Computed values

We ran PBEsol on the scandium titanium nitride Sc$_{2}$Ti$_{3}$N$_{4}$ in P-3m1, #164 and found that its calculated band-gap energy is 0.0 eV.